Simulation summary

Crystal & Space group & Theory & Result \\
\hline
Ba2InAsO & P2_1/m & DFT-HSE06 & calculated E_g^dir 1.22 eV; calculated band gap with SOC 1.01 eV \\
C36H16N4O2 & P-1 & r2SCAN+rVV10 & E_hull 182 meV atom⁻¹; cohesive energy 5.89 eV/atom; density ρ 1.66 g/cm3 \\
ScRu2Ga & P4/mmm & DFT-r2SCAN & unscreened free-carrier plasma energy ħω_p 5.94 eV; lowest unscreened intraband plasma energy over electric-field directions 5.46 eV; lowest plasmon excitation energy 14.61 eV; solar-weighted absorptance of an optically thick sample 43 %; visible light transmission (VLT) through a 10 nm film 31 %; spectral extent of optical hyperbolicity 0.00 eV \\
LiMg2TcN4 & Pmn2_1 & DFT-r2SCAN & calculated E_g^dir 2.52 eV \\